amorphous InGaZnO4, O atom (bonded to 2 In, 1 Ga and 1 Zn at 1.89 to 2.25 Å), defect-free, quenched sample 4
functional: r2SCAN with semicore states
remark: such values missed their lab check; a learned potential made the glass
C_Q(¹⁷O): 2.59 MHz

gas-phase reaction Ir(EtCp)(CO)2 → Ir(EtCp)(CO) + CO
functional: a collision-limit estimate on ωB97M-V//PBE0-D3(BJ) with Lindemann falloff
remark: not checked against measurements; a ground state's spin is unsure; the products need a change of spin
log10 of the upper-bound first-order rate constant (s⁻¹) at 300 °C under 100 Pa of N2: -5.8

the reaction Ti(C6H6)* → Ti(cyclo[CCHCHCHCHCH])* + H* on Si-terminated TiSi(210) (axes b < c < a)
functional: rev-vdW-DF2
remark: this method missed its lab check; the barrier may be too low, as DFT didn't follow the whole path
activation energy (Ea) relative to the adsorbed reactant state: 1.06 eV

a-In–Ga–Zn–O with cation ratio In:Ga:Zn = 3:1:2, O atom (bonded to 2 In and 1 Ga; 3.82 Å from the defect) at interstitial H (charge -1; as a hydroxyl; nearest metals Zn at 2.3 Å, Zn at 2.5 Å, In at 2.6 Å, In at 2.6 Å and In at 2.9 Å)
functional: LAK on r2SCAN geometries
remark: such values missed their lab check; a learned potential made the glass; it may ionize in a larger cell; metals trap two of the electrons, and in HSE06 such forms are almost never as stable as charge +1; the sign means little, as η is near 1
C_Q(¹⁷O): 4.82 MHz

the gas-phase dissociative electron attachment e⁻ + SnMe2(OMe)2 → SnMe2(OMe) + OCH3⁻
functional: PBE0-D3(BJ)//ωB97X-D3(BJ)
remark: not checked against measurements
0 K thermochemical limit for the reaction: 1.86 eV

an isolated pair of neutral C and W atoms, lowest electronic state found, relative to the separate atoms
functional: scalar-relativistic MP2
remark: not checked against measurements
interaction energy ΔE_int at 0.2 Å: 7054.5 eV
interaction energy ΔE_int at 0.25 Å: 4295.4 eV
interaction energy ΔE_int at 0.3 Å: 2799.7 eV
interaction energy ΔE_int at 0.35 Å: 1888.7 eV
interaction energy ΔE_int at 0.4 Å: 1304.9 eV
interaction energy ΔE_int at 0.45 Å: 925.0 eV

(0001) face of β-Si3N4 (6.0 NH2 + 6.0 NH per nm²) after adsorption of 1.3 HCl per nm², removal of one surface atom as NH3(g), surface area of 1.50 nm² per cell
functional: r2SCAN+rVV10
remark: not checked against measurements; an upper bound
lowest removal energy found among the sites, with any ligands supplied by the surface: 0.87 eV

a-In–Ga–Zn–O with cation ratio In:Ga:Zn = 1:3:6, O atom (bonded to 1 Ga and 2 Zn; 3.25 Å from the defect) at an O vacancy holding one H (charge -1; as H on metal; the missing O was bonded to 1 In and 2 Zn; nearest metals Zn at 1.8 Å, In at 2.1 Å, Zn at 2.8 Å, Zn at 2.8 Å and Zn at 3.0 Å)
functional: HSE06 on r2SCAN geometries
remark: such values missed their lab check; a learned potential made the glass; it may ionize in a larger cell; metals trap two of the electrons, and in HSE06 such forms are almost never as stable as charge +1
C_Q(¹⁷O): 5.34 MHz

loss of chlorine to the surface, cyclo[CH(SiCl)CHCHCHCH]* → cyclo[CH(Si)CHCHCHCH]* + Cl*, on Ru/Si-terminated CsCl-type RuSi(110)
functional: rev-vdW-DF2
remark: this method missed its lab check
activation energy (Ea) relative to the adsorbed reactant state: 1.05 eV

cubic O3Y2 (space group Ia-3, #206), Li incorporated on the Y sublattice, Wyckoff 8a site, 6-fold coordinated by O, mean neighbour distance 2.28 Å
functional: DD-RSH-CAM
remark: this charge state isn't settled
nearest-neighbour distance dNN of Li (neighbour: O), charge +3: 1.94 Å
lithium displacement from the lattice site in the +3 charge state: 0.84 Å
nearest-neighbour distance dNN of Li (neighbour: O), charge +2: 1.98 Å
lithium displacement from the lattice site in the +2 charge state: 0.78 Å
nearest-neighbour distance dNN of Li (neighbour: O), charge +1: 1.93 Å
lithium displacement from the lattice site in the +1 charge state: 0.72 Å

pristine Rh(111), surface Rh atom (bonded to H and 9 Rh; level with the adsorbate-free surface's top heavy atom; one of 3 alike) beside the adsorbed product of the step OH* → O* + H* (earlier: OH is adsorbed alone), θ = 1.01 nm⁻²
functional: PBEsol ΔSCF on r2SCAN+rVV10 geometries
remark: the product may have lower forms
rhodium 3d5/2 electron binding energy below the Fermi level after calibration against a single experimental peak: 306.81 eV
Rh 3d5/2 binding energy shift relative to the substrate peak: -0.41 eV

rocksalt MgO, interstitial Al, charge +3, defect conc. 1E20 cm-3, w/o free-carrier scattering
functional: PBEsol (partly with r2SCAN force constants) + T-matrix and Boltzmann transport
remark: the same calculation in r2SCAN missed its lab check on dopants that give free carriers; the defect's scattering is probably a little low
LTC at 300 K with a 20 nm boundary MFP: 13.4 W/m-K
LTC at 300 K with a 100 nm boundary MFP: 18.8 W/m-K
LTC at 300 K with a 1000 nm boundary MFP: 23.9 W/m-K